## Zr2Ge (I4/mcm)
DFT-PBEsol results
magnetization M: 0.00 μB per atom

## SrV3O8 (C2/c)
r2SCAN+U results
volume per atom: 14.0 Å³ per atom